The random-alloy phase of (GaxRh1−x)2Se3 (x = 0.9585) (Cc, monoclinic) was studied in DFT (r2SCAN), where its formation energy equals -0.7 eV/atom. Al on the Si site (AlSi) in monoclinic Al4SiO8 (C2/m, monoclinic) was studied in r2SCAN with HSE06 band edges (remark: further charges may be stable), where its transition level above valence band (0/-1) equals 1.59 eV and its transition level below conduction band (0/-1) equals 5.04 eV. Within r2SCAN+rVV10, a (11-1)-oriented surface of monoclinic Cu2HgSnTe3S (Cm, monoclinic) (outermost layer a half-occupied layer of Hg, subsurface S and, on the other side, outermost layer a half-occupied layer of Hg, subsurface Te) is found to have a mean surface energy of 0.49 J/m² and a mean tensile surface stress averaged over directions of -0.2 N/m. Within DFT (r2SCAN), a (100)-oriented surface of tetragonal Ag3SbO4 (P4122, tetragonal) (outermost layer Ag, subsurface Ag and Sb) is found to have a work function of 5.6 eV. A (001)-oriented surface of β-TaON (P21/c, monoclinic) (outermost layer N, subsurface O) was studied in DFT (r2SCAN), where its filled surface states above valence top equals 0.14 eV and its tensile surface stress averaged over directions equals 3.5 N/m. An As atom occupying a Se lattice site (AsSe) in zinc-blende CdSe was studied in r2SCAN+rVV10 with HSE06 band edges, where its transition level above valence band (0/-1) equals 0.83 eV and its transition level below conduction band (0/-1) equals 0.69 eV. Experimentally, CdSe (P63mc) has a defect level above the valence band of 750 meV (for As, acceptor). A dilute Cu impurity in NiAs-type RhTe was studied in DFT (r2SCAN) (remark: it replaces Te; with a chemical potential of -0.73 eV for the replaced atom), where its heat of solution from its element equals 0.36 eV. A H interstitial (H_i) in orthorhombic Na2Se3 (Pnma, orthorhombic) (in the growth that favours it most) was studied in r2SCAN with HSE06 band edges, where its formation energy with Fermi level in mid gap equals 1.30 eV. Within DFT (r2SCAN), a neutral K monovacancy (VK) in tetragonal K3PtH5 (P4/mbm, tetragonal) (site 4h at 0.18 0.68 0.5, K-rich) is found to have a formation energy of 3.3 eV. Within DFT (r2SCAN), the (0001) surface of Mo2Ga2C (P63/mmc) (ending in Ga over Mo) is found to have a tensile surface stress averaged over directions of 1.5 N/m. A (10-11)-oriented surface of hexagonal YPd2Ga3 (P6/mmm, hexagonal) (outermost layer a half-occupied layer of Ga, subsurface Pd) was studied in DFT (r2SCAN), where its outer atoms move out from slab middle (Ga) equals -0.06 Å. The Be–O complex (BeIn–OP) in zinc-blende InP was studied in DFT (r2SCAN), where its lowest energy found relative to the nearest pair (charge 0, 4.9 Å apart) equals 0.37 eV. The Be–vacancy complex (BeGa–VSb) in zinc-blende GaSb (F-43m, cubic) was studied in hybrid DFT (HSE06) (remark: the host may rearrange around Be_Ga–v_Sb(-2); v_Sb(-1) can rearrange into a lower defect; v_Sb can rearrange into a lower defect), where its binding energy (positive if they attract) (Fermi level at the conduction band's bottom) equals 0.08 eV. The (0001) surface of AgAsSeO6 (P312) (ending in half a plane of Ag over 3 O) was studied in DFT (r2SCAN), where its outer atoms move out from slab middle (Ag) equals -0.32 Å. Within DFT (r2SCAN), the (100) surface of Be2PN3 (Cmc21) (ending in Be over N, from the bulk band edges) is found to have an ionization potential of 6.7 eV. Within hybrid DFT (HSE06), a S atom occupying a Cl lattice site (S_Cl) in orthorhombic Ca2VO4Cl (Pbcm, orthorhombic) is found to have a transition level above valence band (0/-1) of 2.79 eV and a transition level below conduction band (0/-1) of 2.14 eV.